{"compound": "reaction Si2H6* → SiH3SiH2* + H* on Si-terminated CoSi2(111) precovered with 3.6 CO per nm²", "system": "1.12 nm² cell", "method": "harmonic transition-state theory on optB88-vdW//rev-vdW-DF2", "remark": "the same calculation in rev-vdW-DF2 missed its lab check on clean surfaces' barriers", "log₁₀ of the forward rate constant kf (s⁻¹) at 200 °C": 5.3, "log₁₀ of the forward rate constant kf (s⁻¹) at 300 °C": 6.4, "log₁₀ of the forward rate constant kf (s⁻¹) at 400 °C": 7.1, "log10 kb (s⁻¹ per site, unit coverages) at 300 °C": 3.8, "base-10 logarithm of the reaction probability per incident gas molecule at 300 °C, if not blocked by the layer": -4.7}
{"compound": "Ni₂TaTe₃", "space_group": "P2₁/m", "system": "r2SCAN structure, axes b < a < c", "method": "r²SCAN + Boltzmann transport with a constant mean free path", "remark": "not checked against measurements; without dispersion, so weakly bound layers or chains may lie too far apart", "orbital contribution to the transverse MR ratio (3-axis avg., B·λ = 100 T·nm) [%]": 3.0, "orbital contribution to the transverse MR ratio (3-axis avg., B·λ = 1000 T·nm) [%]": 76, "orbital contribution to the longitudinal magnetoresistance at Bλ = 100 T nm, averaged over x, y and z [%]": 2.3, "orbital contribution to the longitudinal magnetoresistance at Bλ = 1000 T nm, averaged over x, y and z [%]": 47}